First-principles data

B transport along the Σ11 (113)/[1-10] symmetric tilt grain boundary in face-centred cubic Rh / DFT-PBEsol (remark: the same calculation in r2SCAN missed its lab check) / energy of the segregated solute minus that at its most stable site in bulk Rh -0.98 eV
diffusion of H along the coincidence interface between Rh(111) and N-terminated TiN(111), 16:13 coincidence cell, rotation angle 13.9°, TiN strained by -0.4% and -0.4% / DFT-PBEsol (remark: the same calculation in r2SCAN missed its lab check; an idealized interface) / energy of the segregated solute minus that at its most stable site in bulk Rh -0.01 eV
O diffusion along the coherent interface of Rh(111) with Ru(0001), near-coincidence match 1:1, rotated through 0°, Ru layer strained in plane by -0.6% and -0.6% / RPBE (remark: the same calculation in r2SCAN missed its lab check; an idealized interface) / energy of the segregated solute minus that at its most stable site in bulk Rh -0.31 eV
C diffusion along the coincidence interface of Rh(111) with O-terminated α-quartz SiO2(0001), matched at 13:4 surface cells, rotated by 13.9°, SiO2 strained by -1.5% and -1.5% / DFT (r2SCAN) (remark: this method missed its lab check; an idealized interface) / energy of the segregated solute minus that at its most stable site in bulk Rh -0.81 eV